V3CrAl2C2 [P3m1] | r2SCAN meta-GGA | heat of formation: -0.47 eV atom⁻¹
Ni2GaAs [P2_1/c] | r2SCAN meta-GGA | heat of formation: -0.33 eV atom⁻¹